formula & symmetry & system & functional & remark & result \\
\hline
hexagonal CuAg$_{3}$ & P-6m2 & - & DFT-LDA & - & density of states within about 0.2 eV of the Fermi level 0.287 states/eV per atom; shear modulus (Hill average) 37.93 GPa; Young's modulus (Hill average) 104.9 GPa; elastic constant C11 201.2 GPa; elastic constant C12 142.8 GPa; elastic constant C13 99.17 GPa \\
orthorhombic ordered Sn$_{0.5}$Ge$_{0.25}$Si$_{0.25}$ & Pmm2 & ε$_{biax}$ = +1.5% in the (001) plane, all other strains zero & DFT (PBEsol) & - & density of states within about 0.2 eV of the Fermi level 0.077 states/eV per atom; energy relative to the unstrained cell 4.768 meV/atom; mean in-plane stress, positive in tension 1.766 GPa \\
orthorhombic La$_{2}$P & Pnnm & - & HSE06 hybrid DFT & - & density of states within about 0.2 eV of the Fermi level 0.977 states/eV per atom; shear modulus (Hill average) 19.41 GPa; Young's modulus (Hill average) 49.88 GPa; Poisson's ratio (Hill average) 0.285; longitudinal speed of sound in a polycrystal 3.549 km/s; transverse speed of sound in a polycrystal 1.947 km/s \\
L12 TiCo$_{3}$ & - & - & BLYP+SOC & - & density of states within about 0.2 eV of the Fermi level 1.248 states/eV per atom; largest spin moment on one atom 1.026 μB; largest orbital moment on one atom, in size 0.056 μB \\
Ta2WRu2 & I4mm & - & optB88-vdW & - & density of states within about 0.2 eV of the Fermi level 1.397 states/eV per atom \\
cubic Y$_{3}$InO & Pm-3m & constrained to the Y$_{3}$AlO lattice & LDA (VWN) & - & density of states within about 0.2 eV of the Fermi level 0.547 states/eV per atom \\
hexagonal ordered SrGa$_{1.5}$Al$_{0.5}$ & P-6m2 & - & r²SCAN+SOC & doubtful & density of states within about 0.2 eV of the Fermi level 0.380 states/eV per atom \\
rhombohedral MoCu$_{4}$ & R-3m & constrained to the MoPd$_{4}$ lattice & BEEF-vdW & - & density of states within about 0.2 eV of the Fermi level 0.616 states/eV per atom \\
Z-phase TaCrN & P4/nmm & (001)-plane biaxial strain: -1.5% & DFT (PBEsol) & - & density of states within about 0.2 eV of the Fermi level 0.328 states/eV per atom; energy relative to the unstrained cell 12.77 meV/atom; mean in-plane stress, positive in tension -13.29 GPa \\
tetragonal RuNi$_{2}$Si$_{3}$ & P4/mmm & - & MVS & - & density of states within about 0.2 eV of the Fermi level 0.273 states/eV per atom \\
tetragonal ScZr$_{4}$TiSi$_{4}$ & P4/m & - & HSE06 hybrid DFT & - & density of states within about 0.2 eV of the Fermi level 0.644 states/eV per atom \\
monoclinic ordered Zr$_{0.5}$Ti$_{0.5}$Te$_{2}$ & P2/m & (100)-plane biaxial strain: +2.4% & r²SCAN-L & - & density of states within about 0.2 eV of the Fermi level 0.355 states/eV per atom \\